DFT results

DFT-PBEsol predicts that MoCuZn (P4mm) has an electron-phonon resistivity at 300 K of 14.3 uOhm cm.

DFT-PBEsol predicts that KNaCaSn (F-43m) has an E_f of -0.29 eV/atom.